Simulation summary

amorphous La55Zr31Nb14 oxide was studied in r2SCAN with HSE06's shift (remark: a learned potential made the glass), where its computed E$_{g}$ (Tauc) equals 4.72 eV and its index of refraction (n) for 633 nm light equals 2.099. Within r2SCAN with HSE06's shift, Si$_{0.76}$B$_{0.16}$Zr$_{0.08}$O$_{1.65}$N$_{0.18}$ glass (remark: a learned potential made the glass) is found to have a computed E$_{g}$ (Tauc) of 5.61 eV and an index of refraction (n) for 633 nm light of 1.562. amorphous In42Sn24Hf22Zn12 oxide was studied in r2SCAN meta-GGA (remark: a learned potential made the glass), where its static relative permittivity equals 16.2. Within r2SCAN with HSE06's shift, amorphous La60Hf23Sc17 oxide (remark: a learned potential made the glass) is found to have a computed E$_{g}$ (Tauc) of 5.23 eV and an index of refraction (n) for 633 nm light of 2.083. Within r2SCAN+rVV10, amorphous Si80Li20 oxide (remark: a learned potential made the glass) is found to have a mass density ρ$_{m}$ of 2.293 g cm⁻³, a Young's modulus E of 65.8 GPa, a mean coordination of the cations of 3.93, a bond length averaged over all bonds of 1.689 Å and a formation energy per atom of -2.90 eV per atom. amorphous Ge38Te32Se30 was studied in r2SCAN meta-GGA (remark: a learned potential made the glass), where its static relative permittivity equals 18.0. Si$_{0.71}$B$_{0.24}$Al$_{0.05}$O$_{0.52}$N$_{0.89}$ glass was studied in r2SCAN with HSE06's shift (remark: a learned potential made the glass), where its computed E$_{g}$ (Tauc) equals 4.89 eV and its index of refraction (n) for 633 nm light equals 1.853. Within r2SCAN+rVV10, SnO$_{2}$-In$_{2}$O$_{3}$ glass (molar ratio 73.4:26.6) (remark: a learned potential made the glass) is found to have a mass density ρ$_{m}$ of 6.627 g cm⁻³, a Young's modulus E of 117 GPa, a mean coordination of the cations of 5.76, a bond length averaged over all bonds of 2.103 Å and a formation energy per atom of -1.76 eV per atom. HfO$_{2}$–La$_{2}$O$_{3}$–Ta$_{2}$O$_{5}$ glass (52.9 mol% HfO$_{2}$, 26.5 mol% La$_{2}$O$_{3}$, 20.6 mol% Ta$_{2}$O$_{5}$) was studied in r2SCAN meta-GGA (remark: a learned potential made the glass), where its static relative permittivity equals 20.9. Within r2SCAN with HSE06's shift, Hf$_{0.54}$Mg$_{0.38}$Sr$_{0.08}$O$_{1.41}$N$_{0.09}$ glass (remark: a learned potential made the glass) is found to have a computed E$_{g}$ (Tauc) of 4.54 eV and an index of refraction (n) for 633 nm light of 1.979. Al$_{2}$O$_{3}$–La$_{2}$O$_{3}$ glass (86 mol% Al$_{2}$O$_{3}$, 14 mol% La$_{2}$O$_{3}$) was studied in r2SCAN meta-GGA (remark: a learned potential made the glass), where its static relative permittivity equals 10.5. Within r2SCAN meta-GGA, non-crystalline W$_{73}$Ni$_{27}$ (at.%) (remark: a learned potential made the glass) is found to have a mass density ρ$_{m}$ of 16.90 g cm⁻³, a CN_avg of 12.6, a bond length averaged over all bonds of 2.772 Å and a formation energy per atom of 0.295 eV per atom.